r²SCAN+rVV10 predicts that C₃₀H₈F₁₀N₄ in P-1 has a 2p-projected electron count per F site in the occupied bands of 5.0 and a DOS-weighted average of E − E_VBM over occupied F 2p states of -7.72 eV.
r²SCAN gives GaPd₆Sc₂ in R-3m a 3d-projected electron count per Sc site in the occupied bands of 1.6, a centre of gravity of the occupied Sc 3d states with respect to the Fermi energy of -2.52 eV, a 4d-projected electron count per Pd site in the occupied bands of 9.3, a centre of gravity of the occupied Pd 4d states with respect to the Fermi energy of -3.17 eV, a 4s-projected electron count per Ga site in the occupied bands of 1.2 and a centre of gravity of the occupied Ga 4s states with respect to the Fermi energy of -7.42 eV.
r²SCAN gives Sc3Pd3Ge2Si in P-62m a 3d-projected electron count per Sc site in the occupied bands of 1.8, a centre of gravity of the occupied Sc 3d states with respect to the Fermi energy of -2.18 eV, a 4d-projected electron count per Pd site in the occupied bands of 9.2, a centre of gravity of the occupied Pd 4d states with respect to the Fermi energy of -3.76 eV, a 4s-projected electron count per Ge site in the occupied bands of 1.4 and a centre of gravity of the occupied Ge 4s states with respect to the Fermi energy of -9.05 eV.
r²SCAN predicts that NiTbSb₂ in P4/nmm has a 5p-projected electron count per Sb site in the occupied bands of 3.5 and a centre of gravity of the occupied Sb 5p states with respect to the Fermi energy of -3.36 eV.
r²SCAN gives Pd8AgBi2 in C2/m a 6p-projected electron count per Bi site in the occupied bands of 3.0 and a centre of gravity of the occupied Bi 6p states with respect to the Fermi energy of -4.13 eV.
r²SCAN gives Ga₃Pt₄NiSr₂ in P-4m2 a 3d-projected electron count per Ni site in the occupied bands of 8.9, a centre of gravity of the occupied Ni 3d states with respect to the Fermi energy of -1.41 eV, a 5d-projected electron count per Pt site in the occupied bands of 9.1, a centre of gravity of the occupied Pt 5d states with respect to the Fermi energy of -3.60 eV, a 4s-projected electron count per Ga site in the occupied bands of 1.4 and a centre of gravity of the occupied Ga 4s states with respect to the Fermi energy of -6.85 eV.
r²SCAN gives Cu₃Gd₃Sb₄ in I-43d a 5s-projected electron count per Sb site in the occupied bands of 1.6, a DOS-weighted average of E − E_VBM over occupied Sb 5s states of -9.57 eV, a 5p-projected electron count per Sb site in the occupied bands of 3.8 and a DOS-weighted average of E − E_VBM over occupied Sb 5p states of -2.86 eV.
r²SCAN predicts that PtIrO4 in Cmmm has a 5d-projected electron count per Pt site in the occupied bands of 7.6, a centre of gravity of the occupied Pt 5d states with respect to the Fermi energy of -4.98 eV, a 5d-projected electron count per Ir site in the occupied bands of 6.7, a centre of gravity of the occupied Ir 5d states with respect to the Fermi energy of -4.01 eV, a 2p-projected electron count per O site in the occupied bands of 4.9 and a centre of gravity of the occupied O 2p states with respect to the Fermi energy of -5.51 eV.
r²SCAN predicts that Ga₃In₃Mg in R-3 has a 4p-projected electron count per Ga site in the occupied bands of 1.9 and a centre of gravity of the occupied Ga 4p states with respect to the Fermi energy of -3.78 eV.
r²SCAN gives Pt₆RhGe in Fmmm a 4d-projected electron count per Rh site in the occupied bands of 8.3, a centre of gravity of the occupied Rh 4d states with respect to the Fermi energy of -2.58 eV, a 5d-projected electron count per Pt site in the occupied bands of 8.9, a centre of gravity of the occupied Pt 5d states with respect to the Fermi energy of -3.46 eV, a 4s-projected electron count per Ge site in the occupied bands of 1.5 and a centre of gravity of the occupied Ge 4s states with respect to the Fermi energy of -9.34 eV.
r²SCAN+rVV10 gives Pa₂LiK₃Se₆ in C2/m a 3p-projected electron count per K site in the occupied bands of 6.0, a DOS-weighted average of E − E_VBM over occupied K 3p states of -14.59 eV, a 6d-projected electron count per Pa site in the occupied bands of 2.4, a 5f-projected electron count per Pa site in the occupied bands of 1.8, a DOS-weighted average of E − E_VBM over occupied Pa 5f states of -0.99 eV and a 4p-projected electron count per Se site in the occupied bands of 4.7.
r²SCAN+U predicts that PdFeBa₂O₆ in Fm-3m has a 2p-projected electron count per O site in the occupied bands of 5.1 and a DOS-weighted average of E − E_VBM over occupied O 2p states of -2.03 eV.
r²SCAN+rVV10 gives C₆H₆BrCuNO₄ in P2₁/c a 2p-projected electron count per C site in the occupied bands of 2.4, a DOS-weighted average of E − E_VBM over occupied C 2p states of -5.57 eV, a 2p-projected electron count per O site in the occupied bands of 4.7, a DOS-weighted average of E − E_VBM over occupied O 2p states of -4.48 eV, a 4p-projected electron count per Br site in the occupied bands of 5.6 and a DOS-weighted average of E − E_VBM over occupied Br 4p states of -1.48 eV.
r²SCAN+rVV10 predicts that SnTlBr₂F in P2₁/m has a 6s-projected electron count per Tl site in the occupied bands of 1.9, a DOS-weighted average of E − E_VBM over occupied Tl 6s states of -3.41 eV, a 6p-projected electron count per Tl site in the occupied bands of 0.5, a DOS-weighted average of E − E_VBM over occupied Tl 6p states of -3.05 eV, a 5s-projected electron count per Sn site in the occupied bands of 1.8 and a DOS-weighted average of E − E_VBM over occupied Sn 5s states of -4.54 eV.
r²SCAN+U gives Ba2Ni(OH)6 in P21/c a 1s-projected electron count per H site in the occupied bands of 0.3 and a DOS-weighted average of E − E_VBM over occupied H 1s states of -5.56 eV.
r²SCAN gives Cu₂Y₄S in C2/m a 4d-projected electron count per Y site in the occupied bands of 2.1, a centre of gravity of the occupied Y 4d states with respect to the Fermi energy of -1.85 eV, a 3d-projected electron count per Cu site in the occupied bands of 9.7, a centre of gravity of the occupied Cu 3d states with respect to the Fermi energy of -3.23 eV, a 3p-projected electron count per S site in the occupied bands of 4.6 and a centre of gravity of the occupied S 3p states with respect to the Fermi energy of -5.09 eV.
r²SCAN gives SnNiLa₂ in Pnma a 5d-projected electron count per La site in the occupied bands of 2.2, a centre of gravity of the occupied La 5d states with respect to the Fermi energy of -1.79 eV, a 4f-projected electron count per La site in the occupied bands of 0.2, a centre of gravity of the occupied La 4f states with respect to the Fermi energy of -1.34 eV, a 3d-projected electron count per Ni site in the occupied bands of 8.8 and a centre of gravity of the occupied Ni 3d states with respect to the Fermi energy of -1.79 eV.
r²SCAN gives In₃RhMg₃Ge₂ in P-62m a 4s-projected electron count per Ge site in the occupied bands of 1.5, a centre of gravity of the occupied Ge 4s states with respect to the Fermi energy of -8.38 eV, a 4p-projected electron count per Ge site in the occupied bands of 3.5 and a centre of gravity of the occupied Ge 4p states with respect to the Fermi energy of -2.71 eV.
r²SCAN predicts that SnAlPt₄Sc₂ in Amm2 has a 5s-projected electron count per Sn site in the occupied bands of 1.4, a centre of gravity of the occupied Sn 5s states with respect to the Fermi energy of -8.32 eV, a 5p-projected electron count per Sn site in the occupied bands of 2.8 and a centre of gravity of the occupied Sn 5p states with respect to the Fermi energy of -4.09 eV.
r²SCAN gives AgNaKF₆ in C2 a 3p-projected electron count per K site in the occupied bands of 6.0, a DOS-weighted average of E − E_VBM over occupied K 3p states of -10.13 eV, a 4d-projected electron count per Ag site in the occupied bands of 8.6, a DOS-weighted average of E − E_VBM over occupied Ag 4d states of -4.91 eV, a 2p-projected electron count per F site in the occupied bands of 5.6 and a DOS-weighted average of E − E_VBM over occupied F 2p states of -2.40 eV.
r²SCAN predicts that Y4Ga2C in I4/mmm has a 4d-projected electron count per Y site in the occupied bands of 1.9, a 4s-projected electron count per Ga site in the occupied bands of 1.2, a centre of gravity of the occupied Ga 4s states with respect to the Fermi energy of -6.31 eV, a 4p-projected electron count per Ga site in the occupied bands of 2.5, a centre of gravity of the occupied Ga 4p states with respect to the Fermi energy of -1.60 eV and a 2p-projected electron count per C site in the occupied bands of 3.3.
r²SCAN predicts that La10Sn4O3 in I4/mmm has a 5d-projected electron count per La site in the occupied bands of 2.0, a centre of gravity of the occupied La 5d states with respect to the Fermi energy of -2.05 eV, a 4f-projected electron count per La site in the occupied bands of 0.2, a centre of gravity of the occupied La 4f states with respect to the Fermi energy of -1.94 eV, a 5s-projected electron count per Sn site in the occupied bands of 1.4 and a centre of gravity of the occupied Sn 5s states with respect to the Fermi energy of -7.20 eV.
r²SCAN predicts that dysprosium hexacyanocobaltate(III) (DyCo(CN)₆) in P6₃/mmc has a 5d-projected electron count per Dy site in the occupied bands of 1.2, a DOS-weighted average of E − E_VBM over occupied Dy 5d states of -3.39 eV, a 3d-projected electron count per Co site in the occupied bands of 7.6, a DOS-weighted average of E − E_VBM over occupied Co 3d states of -1.65 eV, a 2p-projected electron count per C site in the occupied bands of 2.4 and a DOS-weighted average of E − E_VBM over occupied C 2p states of -2.74 eV.
r²SCAN gives Ni₃La₄Ge₁₂ in Pmm2 a 5d-projected electron count per La site in the occupied bands of 2.3, a centre of gravity of the occupied La 5d states with respect to the Fermi energy of -2.67 eV, a 4f-projected electron count per La site in the occupied bands of 0.2, a centre of gravity of the occupied La 4f states with respect to the Fermi energy of -1.82 eV, a 3d-projected electron count per Ni site in the occupied bands of 8.9 and a centre of gravity of the occupied Ni 3d states with respect to the Fermi energy of -2.19 eV.